Computed values

When Te on Se's site in free-standing monolayer 1T-HfSe2 is calculated with hybrid DFT (HSE06) (remark: such sites, shapes and spins missed their lab check), the net spin polarization N_↑ − N_↓ in the 0 charge state is 0.0 μB, the minimum Te–Hf distance for defect charge 0 is 2.89 Å and the q$_{Bader}$(Te), charge state 0 is -0.92 e.